Computed values

Within HSE06 (relaxed in HSE06), H_O in a-InMgO (In:Mg = 5:1) (mean across sites, EF at CBM, reservoirs ½O2 and ½H2) (remark: a learned potential made the glass; not checked against measurements; only 6 of 12 sites gave a value; some of its traps are shallow in r2SCAN, and may ionise in a larger cell) is found to have a formation energy of the defect in the -1 charge state of 4.72 eV. a near-interface hydrogen interstitial in a-Al2O3/ML-MoS2 (0.1 Å into the monolayer MoS2 from interface 2, bonded to 1 O at charge +1, bonded to 1 Al at charge -1, Fermi level at the VBM of monolayer MoS2, against H2 molecules) was studied in r²SCAN+rVV10 (remark: one site in one model; includes a wider rearrangement of the stack; its depth differs with its charge; not checked against measurements), where its formation energy, charge state +1 equals -3.32 eV.